First-principles data

Calculations on a (100) slab of Al₂Zn₂Ca (thickness ≈ 8 Å) with DFT-PBEsol (remark: doubtful) yield a work function Φ of 3.95 eV.
Calculations on a neutral P monovacancy (V_P) (site 1 of 6) in trigonal Al₃GaIn₂P₆ (P3m1, trigonal) (36-atom simulation cell) with MGGAC (remark: doubtful) yield a M_tot per cell of 1.019 μB.
Calculations on trigonal Al₆RhRuNb₄ (P-3m1, trigonal) with DFT-PBEsol yield a polycrystalline transverse sound velocity of 3.842 km/s and a θD from elastic constants of 513.1 K.
With DFT (LDA), we obtain for a (001)-oriented orthorhombic platinum monosilicide surface (Pnma, orthorhombic) (5.9 Å thick layer) (remark: doubtful: it includes the strain energy of another functional's geometry) a specific surface energy of 1.78 J m⁻².